DFT results

PBEsol gives FeNi3 (I4/mmm) a minority-spin electron-phonon coupling constant λ of 0.43 and a minority-spin transport electron-phonon coupling constant of 0.52.
HSE06 with spin–orbit coupling predicts that hole carriers in CdAl4As4Se (R3m) has a thermopower S with 1e+18 carriers/cm³ at 600 K of 577 μV/K, a thermopower S with 1e+19 carriers/cm³ at 600 K of 381 μV/K, a thermopower S with 1e+20 carriers/cm³ at 600 K of 206 μV/K and a thermopower S with 1e+21 carriers/cm³ at 600 K of 92 μV/K.
r²SCAN gives Li4GeO4 (lithium orthogermanate) (Cmcm) an average on-site force constant of Li of 88 N/m, an average on-site force constant of Ge of 591 N/m and an average on-site force constant of O of 233 N/m.
r²SCAN predicts that thiospinel CoRh2S4 (Fd-3m) has a mean phonon frequency ⟨ω⟩ for Co atoms of 184 cm^-1, a mean phonon frequency ⟨ω⟩ for Rh atoms of 193 cm^-1 and a mean phonon frequency ⟨ω⟩ for S atoms of 298 cm^-1.
r²SCAN gives Y3Cu4Si4 (Immm) a highest phonon energy ħω_max of 50 meV.
r²SCAN predicts that double perovskite Sr2TmRuO6 (T = 600 K) has a median free path ℓ of the phonons that carry heat of 9.2 nm, a κ-weighted median phonon speed of 2.7 km/s and a median phonon lifetime (heat-carrying modes) of 3.2 ps.
r2SCAN with spin–orbit coupling gives holes in BiNbO4 (P-1) a thermopower S with 1e+18 carriers/cm³ at 900 K of 703 μV/K, a thermopower S with 1e+19 carriers/cm³ at 900 K of 504 μV/K, a thermopower S with 1e+20 carriers/cm³ at 900 K of 307 μV/K and a thermopower S with 1e+21 carriers/cm³ at 900 K of 115 μV/K.
r2SCAN+rVV10 predicts that GeS2 (Ibam) has a largest phonon frequency in the Brillouin zone of 455 cm^-1, an average phonon frequency of 234 cm^-1, a Debye temperature from the mean phonon frequency of 449 K, a max. phononic bandgap width of 50 cm^-1, a phonon zero-point energy EZP of 43.5 meV per atom and a cv at 298 K of 0.478 kJ/(kg K). Experiment gives GeS2 (amorphous) a Debye temperature of 170 K (low-temperature limit).